Computed values

| formula | symmetry | case | method | remark | result | measured |
|---|---|---|---|---|---|---|
| tetragonal Ba3In2O6 (001) surface | I4/mmm, No. 139 | O-terminated, with Ba beneath, from the bulk band edges | HSE06 | - | ionization potential (IP) 4.97 eV | - |
| monoclinic KH3Se2O8 | P2_1/c, No. 14 | missing H atom, crystallographic site 4e, x/a = 0.23, y/b = 0.57, z/c = 0.5 | r2SCAN with HSE06 band edges | - | (+1/−1) thermodynamic transition level above the valence band edge 1.79 eV; (+1/−1) thermodynamic transition level below the conduction band edge 4.03 eV | - |
| Ge | - | interstitial Cu diffusion, +1 charge state | HSE06 | The lowest form's or the saddle's largest moves, in the smaller cell and then in HSE06, add up to over 0.8 Å, so HSE06's value is less sure; In this method r2SCAN's two structures are level within 0.03 eV, so they probably aren't its own minimum and saddle, and its own barrier may be higher | three-dimensional diffusion barrier 0.00 eV | - |
| trigonal KNaThF6 (10-10) surface | P-3, No. 147 | terminated by a half layer of Na, with F beneath, from the bulk band edges | r²SCAN | - | ionization potential (IP) 7.93 eV | - |
| tetragonal LiScO2 | I4_1/amd, No. 141 | interstitial O | r2SCAN with HSE06 band edges | further charges may be stable | number of unpaired electrons in the +2 charge state 2; number of unpaired electrons in the +1 charge state 1; number of unpaired electrons in the 0 charge state 0.00; number of unpaired electrons in the -2 charge state 0.00 | - |
| Tl2HfSe3 | P21/m | Pb on Tl's site, site 2e at 0.75 0.25 0.5 | HSE06 | - | (+1/0) thermodynamic transition level above the valence band edge 1.01 eV; (+1/0) thermodynamic transition level below the conduction band edge 0.01 eV | - |
| monoclinic Cu2Al2TeSe3 (001) surface | C2, No. 5 | Cu-terminated, with Te beneath, from the bulk band edges | HSE06 | - | ionization potential (IP) 5.62 eV | - |
| Sc2(SO4)3 | R-3c | (10-14) surface, ending in ScO2 over O | r²SCAN | - | displacement of surface oxygen atoms away from the middle of the slab 0.15 Å; displacement of surface scandium atoms away from the middle of the slab -0.39 Å | - |
| AuSn2 | Pbca | (100) surface, ending in Au over Sn | r²SCAN | - | WF 4.36 eV | - |
| monoclinic Sr2Si2Se5 | P2_1/c, No. 14 | As at the Se position, 4e (0.09, 0.08, 0.94), under optimal growth conditions for forming this defect | r2SCAN+rVV10 with HSE06 band edges | - | formation energy for EF in the middle of the band gap 0.56 eV | - |
| orthorhombic KMnO4 (001) surface | Pnma, No. 62 | O-terminated, with O and K beneath | r²SCAN | - | average surface stress (fxx + fyy)/2 (positive in tension) 0.3 N/m | - |
| hexagonal BN | - | interstitial P diffusion, +1 charge state, unpaired electrons: 2 | HSE06 | - | barrier to migration along the (0 0 1) plane 0.10 eV | - |
| hexagonal BaHgSn (10-11) surface | P6_3/mmc, No. 194 | terminated by a half layer of Ba, with Hg beneath | r²SCAN | - | displacement of surface barium atoms away from the middle of the slab -0.39 Å | - |
| cubic Ga3AlSb4 | P-43m, No. 215 | Mg at the Ga position, in the growth limit that most favours this defect | r2SCAN+rVV10 with HSE06 band edges | - | formation energy at the VBM for charge state 0 0.81 eV; formation energy at the VBM for charge state -1 0.83 eV | - |
| orthorhombic Y3Rh2Si3 (010) surface | Cmcm, No. 63 | terminated by 2 Y, with 2 Si beneath | r²SCAN | - | average surface stress (fxx + fyy)/2 (positive in tension) 1.8 N/m | - |
| cubic diamond (C) | - | (111) facet, C-terminated, with C beneath | r²SCAN | - | surface formation energy 6.17 J/m2 | surface energy = 5.5 J/m² (diamond, (111) face, cleavage plane) |